Simulation summary

| crystal | symmetry | case | theory | remark | E<sub>surf</sub> [J m-2] |
|---|---|---|---|---|---|
| monoclinic TiSnS<sub>4</sub>(010) slab | #14 | 9.2 Å slab | HSE06 | doubtful: it includes the strain energy of another functional's geometry | -0.4 |
| orthorhombic Ti<sub>2</sub>Ni<sub>3</sub>Si<sub>4</sub>(110) slab | #64 | 9.4 Å slab | WC | doubtful: it includes the strain energy of another functional's geometry | 2.2 |
| orthorhombic HgZn<sub>2</sub>Te<sub>3</sub>(010) slab | #44 | 19.7 Å slab | MACE-MPA-0 (machine-learned potential) | - | 0.2 |
| tetragonal RbAgC<sub>2</sub>(110) slab | #123 | 15.8 Å slab | PBEsol | - | 0.1 |